Calculated properties

Formula, System, Method, Remark, Core-level C 1s binding-energy shift (relative to C bonded to 3 H and C in gaseous Ti(OiPr)4) [eV]
α-cristobalite SiO2(101) surface with 4.9 single silanol groups per nm², "C atom (in C9H21O3Ti; bonded to 3 H and C; one of 6 alike) of the adsorbed product of the step O-SiMe3* + Ti(OiPr)4 → O-Ti(OiPr)3* + SiMe3(OiPr) (earlier: SiMe3(NMe2) binds at O-H and loses NMe2 as HNMe2), surface concentration Γ = 0.61 nm⁻²", PBEsol ΔSCF on r2SCAN+rVV10 geometries, not checked against measurements; the product may have lower forms, 0.05